## Cd3Zn5Se4Te4 [R3m, no. 160], Se-site S (S_Se) (site 4 of 4), 1 in 12
r²SCAN results
lattice parameter a: 4.268 Å
c: 84.49 Å
doped-site bond distance d_avg, averaged over the 4 nearest neighbours: 2.550 Å
lattice volume change on a per-atom basis: -0.543 %

## Zr5TaZn4 [P4/mmm, no. 123]
r²SCAN results
lattice parameter a: 3.325 Å
c: 17.08 Å
ρ: 7.903 g/cm³
average nearest-neighbor distance: 2.896 Å
shortest interatomic distance d_min: 2.878 Å

## Co2CuAl2 [R-3m, no. 166]
r²SCAN results
lattice parameter a: 2.672 Å
c: 30.58 Å

## CsPdF6 [R-3m, no. 166], Pd-site Ir (Ir_Pd), 1 in 8
r²SCAN results
lattice parameter a: 7.954 Å
c: 7.918 Å
doped-site bond distance d_avg, averaged over the 6 nearest neighbours: 1.850 Å
lattice volume change on a per-atom basis: 0.948 %

## Zr10Ga6C [P-31m, no. 162], Zr-site Ti (Ti_Zr) (site 3 of 3), 10% Ti
r²SCAN results
lattice parameter a: 8.067 Å
c: 5.719 Å
⟨dNN⟩ at the dopant site: 2.138 Å
lattice volume change on a per-atom basis: -1.553 %

## Ba2IrBiN [P4/mmm, no. 123]
r²SCAN results
lattice parameter a: 6.168 Å
c: 3.724 Å

## ZrMoN2 [Pnma, no. 62], N-site C (C_N) (next to 3 Mo and 3 Zr), 1 in 16
r²SCAN results
lattice parameter a: 5.533 Å
unit-cell parameter b: 3.063 Å
c: 10.44 Å
doped-site bond distance d_avg, averaged over the 6 nearest neighbours: 2.225 Å
lattice volume change on a per-atom basis: 0.362 %

## FeAlGe [P4/nmm, no. 129]
r²SCAN results
lattice parameter a: 3.940 Å
c: 5.445 Å
ρ: 6.108 g/cm³
average nearest-neighbor distance: 2.438 Å
shortest interatomic distance d_min: 2.424 Å

## GeSi4C5 [C2, no. 5]
r²SCAN results
lattice parameter a: 9.930 Å
unit-cell parameter b: 4.465 Å
c: 7.027 Å

## La2AgSi [P21/m]
r²SCAN results
lattice parameter a: 6.290 Å
unit-cell parameter b: 4.484 Å
c: 8.480 Å
ρ: 6.178 g/cm³
average nearest-neighbor distance: 3.001 Å
lattice angle β of the conventional cell: 111.6 °

## MgCd2HgTe4 [I-4], I substituting for Te, 1 in 16
r²SCAN results
lattice parameter a: 6.614 Å
c: 13.03 Å
doped-site bond distance d_avg, averaged over the 4 nearest neighbours: 3.136 Å
lattice volume change on a per-atom basis: 1.859 %

## Ga5Al2N7 [R3m, no. 160], Ga-site In (In_Ga) (site 1 of 5), 20% In
HSE results
lattice parameter a: 3.198 Å
c: 55.19 Å
doped-site bond distance d_avg, averaged over the 4 nearest neighbours: 2.088 Å
lattice volume change on a per-atom basis: 4.935 %

## PtCo2Cu3 [Pm, no. 6]
r²SCAN results
lattice parameter a: 2.626 Å
unit-cell parameter b: 4.294 Å
c: 6.620 Å
ρ: 11.43 g/cm³
average nearest-neighbor distance: 2.478 Å
mean separation ⟨d⟩ between cobalt and its 12 closest neighbors: 2.571 Å

## rhombohedral LaAlO3, Al-site P (P_Al), 12.5% P
r²SCAN results
lattice parameter a: 5.436 Å
c: 13.20 Å
doped-site bond distance d_avg, averaged over the 6 nearest neighbours: 2.038 Å
lattice volume change on a per-atom basis: 3.247 %

## CaPdIn6 [P4/mmm, no. 123]
r²SCAN results
remark: doubtful: the k-mesh, or the interpolation on it, may be too coarse
lattice parameter a: 4.628 Å
c: 9.480 Å

## Zn3AsBr2I [Pm, no. 6]
GGA-PBEsol results
lattice parameter a: 6.646 Å
unit-cell parameter b: 4.130 Å
c: 7.273 Å

## ScInGaN3 [P-3m1, no. 164]
r²SCAN results
lattice parameter a: 3.171 Å
c: 15.33 Å

## 2H-NbS2 [P63/mmc], Re substituting for Nb, 12.5% Re
r²SCAN+D3(BJ) results
lattice parameter a: 3.304 Å
c: 11.98 Å
doped-site bond distance d_avg, averaged over the 6 nearest neighbours: 2.411 Å
lattice volume change on a per-atom basis: -1.211 %

## CaRhBi2 [P4/nmm, no. 129]
r²SCAN results
lattice parameter a: 4.558 Å
c: 9.950 Å

## ZrPtZnIn, thin (110)-oriented layer, about 9 Å thick
GGA-PBEsol results
lattice parameter a: 4.629 Å
unit-cell parameter b: 6.547 Å
average nearest-neighbor distance: 2.726 Å
height difference Δz between the highest and lowest atoms: 8.039 Å

## FeIr8 [I4/mmm, no. 139]
r²SCAN results
lattice parameter a: 8.118 Å
c: 3.827 Å
ρ: 20.99 g/cm³
average nearest-neighbor distance: 2.694 Å
shortest interatomic distance d_min: 2.689 Å

## HfTaSeS3 [Pm, no. 6]
r²SCAN+rVV10 results
lattice parameter a: 6.110 Å
unit-cell parameter b: 3.506 Å
c: 6.009 Å
ρ: 6.896 g/cm³
average nearest-neighbor distance: 2.504 Å
mean separation ⟨d⟩ between sulfur and its 3 closest neighbors: 2.502 Å

## corundum-type Ti2O3 [R-3c, no. 167], O-site H (H_O), 4.17% H
r²SCAN results
lattice parameter a: 5.078 Å
c: 13.84 Å
doped-site bond distance d_avg, averaged over the 4 nearest neighbours: 2.049 Å
lattice volume change on a per-atom basis: -0.002 %

## C14 Laves phase UNi2
GGA-PBEsol results
lattice parameter a: 4.841 Å
c: 8.126 Å
experimental value: a = 4.963, c = 8.249 Å (MgZn2 type)

## rhombohedral BaTiO3, O-site H (H_O), 1 in 21
r²SCAN results
lattice parameter a: 5.656 Å
c: 6.935 Å
doped-site bond distance d_avg, averaged over the 2 nearest neighbours: 2.183 Å
lattice volume change on a per-atom basis: -1.507 %

## WMo2Ge3Si3 [Cm, no. 8], Mo-site vanadium (next to 6 Ge and 4 Si), 1 in 6
GGA-PBEsol results
lattice parameter a: 8.620 Å
unit-cell parameter b: 3.240 Å
c: 9.729 Å
doped-site bond distance d_avg, averaged over the 10 nearest neighbours: 2.629 Å
lattice volume change on a per-atom basis: -0.485 %

## Co2Pt3Ni [P4/mmm, no. 123], Co-site Fe (Fe_Co) (site 1 of 3), 25% Fe
r²SCAN results
lattice parameter a: 2.691 Å
c: 22.14 Å
doped-site bond distance d_avg, averaged over the 12 nearest neighbours: 2.679 Å
lattice volume change on a per-atom basis: 0.733 %

## Ir2CoNiAl4 [P4/mmm, no. 123]
r²SCAN results
lattice parameter a: 4.178 Å
c: 5.829 Å

## Ti2Cr2AlC3 [P63/mmc]
GGA-PBEsol results
lattice parameter a: 2.932 Å
c: 22.54 Å

## Ti3Nb2W2N7 [P3m1, no. 156], Nb-site Ta (Ta_Nb) (site 1 of 2), 16.7% Ta
r²SCAN results
lattice parameter a: 2.889 Å
c: 19.65 Å
doped-site bond distance d_avg, averaged over the 6 nearest neighbours: 2.208 Å
lattice volume change on a per-atom basis: -0.025 %

## Pt2AuCu [R-3m, no. 166]
r²SCAN results
lattice parameter a: 2.774 Å
c: 27.01 Å
ρ: 18.01 g/cm³
average nearest-neighbor distance: 2.655 Å
shortest interatomic distance d_min: 2.615 Å

## Ba2CaMoO6 [C2/m, no. 12]
GGA-PBEsol results
lattice parameter a: 10.18 Å
unit-cell parameter b: 5.875 Å
c: 5.928 Å
ρ: 5.818 g/cm³
average nearest-neighbor distance: 2.109 Å
lattice angle β of the conventional cell: 125.4 °